Calculated properties

When PbSiCSn [P3m1] is calculated with SevenNet-l3i5 (machine-learned potential) (remark: doubtful: it includes the strain energy of another functional's geometry), the formation energy from the elements is 0.47 eV per atom.